1. AgIrSc2 in #225, at the lattice parameters of Sc2IrCu: HISS density of states within about 0.2 eV of the Fermi energy 0.350 states/eV per atom, average band velocity magnitude at E_F 6.849 10⁵ m/s
2. MoNbB2 in #26: SG4 density of states within about 0.2 eV of the Fermi energy 0.414 states/eV per atom
3. FeLu3Sb in #123, at the lattice parameters of La3FeSb: DFT-PBEsol density of states within about 0.2 eV of the Fermi energy 1.066 states/eV per atom
4. CuRhIr2 in #119: DFT-HSE06 density of states within about 0.2 eV of the Fermi energy 0.709 states/eV per atom, average band velocity magnitude at E_F 5.024 10⁵ m/s
5. HfNbTa2N4 in #25: rVV10 density of states within about 0.2 eV of the Fermi energy 0.446 states/eV per atom
6. Al3VZr2 in #166, uniaxial [0001] strain of -1.2%: MS2 density of states within about 0.2 eV of the Fermi energy 0.758 states/eV per atom, spin polarization ratio near the Fermi energy -6.45 %, maximum site-projected spin moment 1.103 Bohr magnetons
7. HfC2 in #191: r²SCAN+SOC density of states within about 0.2 eV of the Fermi energy 0.262 states/eV per atom, average band velocity magnitude at E_F 9.282 10⁵ m/s
8. AuPd2Ca3 in #123: DFT-PBEsol density of states within about 0.2 eV of the Fermi energy 0.410 states/eV per atom
9. Y3CoAl3Sn2 in P-62m: optB88-vdW density of states within about 0.2 eV of the Fermi energy 0.382 states/eV per atom
10. Zn2NbTi in #123, uniaxial [100] strain of +2%: DFT-r2SCAN density of states within about 0.2 eV of the Fermi energy 0.618 states/eV per atom, average band velocity magnitude at E_F 4.153 10⁵ m/s, E(ε) − E(0) 2.550 meV atom⁻¹, tension-positive uniaxial stress 2.702 GPa
11. SnRhSr in #129: DFT-r2SCAN (remark: doubtful: the average over energy may be far from the value at the Fermi level itself, and can even change the other way) density of states within about 0.2 eV of the Fermi energy 0.782 states/eV per atom
12. W4Ta in #139: DFT-r2SCAN density of states within about 0.2 eV of the Fermi energy 0.313 states/eV per atom, polarization-averaged intraband plasma energy 5.923 eV, ħω_p,ab 6.004 eV, ω_p ∥ c 5.760 eV, (ρλ)_avg over directions 12.94 10⁻¹⁶ Ω m², basal-plane ρλ 12.59 10⁻¹⁶ Ω m²